- Nb3VC2N2 in Cm: PET-OMat-S (machine-learned potential) average volume per atom 10.9 Å3/atom
- Sc2CoHfGe3 in Pnma: DFT (PBE) computed gap between occupied and unoccupied bands at the sampled k-points (may overestimate the band gap, reported as 0 below 0.1 eV) 0.00 eV
- CoNiSnSi in P4mm, (001)-plane biaxial strain: -1.5%: DFT (PBE) average volume per atom 14.4 Å3/atom
- Na2OsSe4 in P-62m: SevenNet-l3i5 (machine-learned potential) (remark: without LO-TO splitting) maximum zone-center phonon frequency (no LO-TO splitting) 232 cm^-1
- IrNiGeSi in Pmc21, +2.4% uniaxial strain along [001]: r2SCAN meta-GGA length of lattice vector a 3.331 angstrom, unit cell dimension b 6.002 angstrom, unit-cell parameter c 5.539 angstrom, theoretical density 10.55 g/cm³, average nearest-neighbor distance 2.373 angstrom, shortest bond length from Ge to its first coordination sphere 2.348 angstrom
- Mg3Sc2N4 in C2/c, with the lattice vectors of Mg3Al2N4: DFT (PBE) electron effective mass 0.64 mₑ
- TaNbP2 in Pmm2: DFT (PBEsol) formation energy from the elements -1.06 eV/atom
- Ca2TiCoO6 in P4/mmm: PET-OMat-S (machine-learned potential) Voigt–Reuss–Hill shear modulus 87.37 GPa, Young's modulus (Voigt–Reuss–Hill average) 220.2 GPa, elastic stiffness constant C11 280.8 GPa, elastic stiffness constant C12 90.38 GPa, elastic stiffness constant C13 96.85 GPa, elastic stiffness constant C33 247.8 GPa